rock salt MgO, substitutional Cl on the O site, charge +1, atom: Mg with 5 O at 1.94 to 2.12 Å and 1 Cl at 2.32 Å, 2.3 Å from the defect by r²SCAN ΔSCF (remark: such values missed their lab check, which had only other elements; the frozen core may make Mg's shifts 10 to 20% too large) -> binding-energy shift of the Mg 2p photoemission peak from its position in the defect-free material 0.67 eV, Mg 2p initial-state CLS vs. defect-free bulk 0.75 eV, ΔEB(Mg 2p) due to final-state effects (vs. the pristine host) -0.08 eV